First-principles data

compound & case & functional & remark & result \\
\hline
OH-terminated amorphous Al$_{2}$O$_{3}$ (7.2 OH nm⁻²) & C atom (in C16H41HfN4; bonded to 2 H, N and C; C-N 1.47 Å, C-C 1.53 Å) of reacted Hf(NEt2)4 (turned into C16H41HfN4 (with H from the slab, on O)), coverage = 0.45/nm2 & r²SCAN ΔSCF on r²SCAN+rVV10 geometries & not checked against measurements; one small patch, and a learned potential made the glass; the surface is metastable, as it has a lower form; other products may be lower & core-level C 1s binding-energy shift (relative to C bonded to 2 H, N and C in gaseous Hf(NEt2)4, a mean over 8 such atoms) -0.59 eV; initial-state part of the C 1s shift (relative to C bonded to 2 H, N and C in gaseous Hf(NEt2)4, a mean over 8 such atoms) -0.12 eV; final-state (screening) part of the C 1s shift (relative to C bonded to 2 H, N and C in gaseous Hf(NEt2)4, a mean over 8 such atoms) -0.47 eV \\
SiO$_{2}$(101) (α-cristobalite, single SiOH: 4.9 nm⁻²) & C atom (in a molecule with no bond to the surface; bonded to 3 H and Si) of intact adsorbed SiHMe(OEt)2, coverage = 0.61/nm2 & HSE06 ΔSCF on r²SCAN+rVV10 geometries & not checked against measurements & core-level C 1s binding-energy shift (relative to C bonded to 3 H and Si in gaseous SiHMe(OEt)2) 0.17 eV \\
bare ($\bar{1}$11) surface of monoclinic HfO$_{2}$ & C atom (in C4H9O; bonded to 3 H and C; one of 3 alike) of reacted tBuOH (split into C4H9O (on Hf) and H (on O)), coverage = 0.76/nm2 & HSE06 ΔSCF on r²SCAN+rVV10 geometries & not checked against measurements; other products may be lower & core-level C 1s binding-energy shift (relative to C bonded to 3 H and C in gaseous tBuOH) -0.54 eV \\
(0001) face of wurtzite-structure ZnO after hydroxylation, carrying 5.6 OH bridges per nm² & C atom (in C5H15N2Sn; bonded to 3 H and N; one of 4 alike) of the adsorbed product of the step O-H* + SnMe(NMe2)3 → O-SnMe(NMe2)2* + HNMe2, coverage = 0.92/nm2 & r²SCAN ΔSCF on r²SCAN+rVV10 geometries & not checked against measurements; the slab has an unscreened polarization field; the product may have lower forms & core-level C 1s binding-energy shift (relative to C bonded to 3 H and N in gaseous SnMe(NMe2)3) -1.96 eV; initial-state part of the C 1s shift (relative to C bonded to 3 H and N in gaseous SnMe(NMe2)3) -1.11 eV; final-state (screening) part of the C 1s shift (relative to C bonded to 3 H and N in gaseous SnMe(NMe2)3) -0.85 eV \\
Ru(0001), with a quarter layer of O in hcp hollows (2×2) & C atom (bonded to 3 H and Si; C-Si 1.86 Å; one of 2 alike) of intact adsorbed SiMe3(NEt2), coverage 0.99 per nm² & PBEsol ΔSCF on r²SCAN+rVV10 geometries & not checked against measurements; the hole is probably overscreened in this small cell & core-level C 1s binding-energy shift (relative to C bonded to 3 H and Si in gaseous SiMe3(NEt2), after adding the adsorbate-free surface's work function) -0.09 eV \\
bare Mo(110) surface & C atom (bonded to O and 2 C, and to Mo of the surface; C-O 1.40 Å, C-C 1.46 to 1.51 Å, C-surface Mo 2.22 Å; one of 2 alike) of intact adsorbed Ru(acac)3, coverage = 0.65/nm2 & PBEsol ΔSCF on r²SCAN+rVV10 geometries & not checked against measurements; partly dissociated, with a bond stretched by over 18%; at best metastable, as a reacted form is lower & C 1s BE shift from C with 4 bonded H neighbors in CH$_{4}$ vapor (WF of the adsorbate-free surface added) -0.72 eV \\
bare CoSi2(111), ending in a Si-Co-Si trilayer & C atom (bonded to H and 2 C; one of 4 alike) of intact adsorbed benzotriazole, coverage 0.91 per nm² & r²SCAN ΔSCF on r²SCAN+rVV10 geometries & not checked against measurements & core-level C 1s binding-energy shift (relative to C bonded to H and 2 C in gaseous benzotriazole, a mean over 4 such atoms, after adding the adsorbate-free surface's work function) -0.71 eV; initial-state part of the C 1s shift (relative to C bonded to H and 2 C in gaseous benzotriazole, a mean over 4 such atoms, after adding the adsorbate-free surface's work function) 1.82 eV; final-state (screening) part of the C 1s shift (relative to C bonded to H and 2 C in gaseous benzotriazole, a mean over 4 such atoms, after adding the adsorbate-free surface's work function) -2.53 eV \\
β-Si$_{3}$N$_{4}$ (0001) facet functionalized with NH$_{2}$ at 6.0/nm² and NH at 6.0/nm² & C atom (in a molecule with no bond to the surface; bonded to H and 2 C; one of 5 alike) of intact adsorbed SiPh(OMe)3, coverage = 0.67/nm2 & r²SCAN ΔSCF on r²SCAN+rVV10 geometries & not checked against measurements; less sure, as electrons probably drifted into a level that the hole pulls down & core-level C 1s binding-energy shift (relative to C bonded to H and 2 C in gaseous SiPh(OMe)3, a mean over 5 such atoms) -0.74 eV; final-state (screening) part of the C 1s shift (relative to C bonded to H and 2 C in gaseous SiPh(OMe)3, a mean over 5 such atoms) -0.76 eV \\